DFT results

Crystal, Symmetry, Method, Mean atomic volume [Å3/atom]
Cs1 Na1 Te1, P-6m2, HSE, 43.4